First-principles data

Pt6ZnGa5 in P-62m / PBEsol / magnetic moment per atom 0.00 Bohr magnetons per atom
Fe2Ni7 in P-31m / r²SCAN / maximum local moment m_max 2.99 Bohr magnetons / net magnetization 1.28 T / absolute value of the spin polarization at E_F 65 % / energy advantage of parallel spin alignment over the best alternative arrangement 34 meV per magnetic atom
Tm6MgS8 in Fm-3m / r²SCAN / V/N 20.9 Å³ per atom
LaY5W4Sb2O24 in P2 / r²SCAN / modulus of rigidity (G) 58 GPa / tensile modulus 151 GPa
KScO2 in R-3m, ion: Bi3+ / r²SCAN with spin-orbit coupling, ΔSCF scaled to measurement / A-band excitation energy of Bi(III) 3.35 eV / emission energy E_em of trivalent bismuth 3.08 eV
Ag15PbZnGa8Al7Se32 in P-4 / HSEsol / theoretical density 5.49 g/cc / decomposition energy ΔE_d (compound minus competing phases) 31 meV atom⁻¹
PbSn2O6 in P42/mnm / DD-r²SCANH with spin-orbit coupling / calculated band gap E_g 2.32 eV
ScVGa4 in I-4m2 / r²SCAN / maximum local moment m_max 1.75 Bohr magnetons / net magnetization 0.00 T / absolute value of the spin polarization at E_F 0.00 % / energy advantage of parallel spin alignment over the best alternative arrangement -69 meV per magnetic atom
Au2InAl3 in R-3m / r²SCAN / modulus of rigidity (G) 39 GPa / tensile modulus 104 GPa
Ca3Y2SiS4 in C2/m / r²SCAN / bulk modulus K 63 GPa
Sr27O26 in Fm-3m / HSE06 / formation energy per atom -2.69 eV atom⁻¹
SnGe6As in P-3m1 / a learned potential, on slabs that it relaxed and DFT didn't / area-weighted surface energy of the Wulff shape (MLIP-relaxed slabs, no DFT relaxation) 0.59 J/m2 / percentage area of the dominant form in the equilibrium habit, from slabs optimised with a machine-learned interatomic potential and not DFT 62 % / Wulff shape flatness (MLIP-relaxed slabs, no DFT relaxation) 3.18 / equilibrium morphology elongation (slabs optimised with an ML potential, not with DFT) 1 / Wulff particle sphericity Ψ (surface slabs relaxed by a machine-learning force field, not DFT) 0.74
orthorhombic Ca3AsN / HSE06 / calculated smallest direct gap 1.70 eV / calculated E_gap with SO coupling 1.66 eV
ZnPa2O6 in P-31m / r²SCANh / V/N 14.0 Å³ per atom
Ba4Nb12O19 in Cmmm / r²SCAN / magnetic moment per atom 0.00 Bohr magnetons per atom
Co4SnS8 in F-43m / r²SCAN / formation energy per atom -0.46 eV atom⁻¹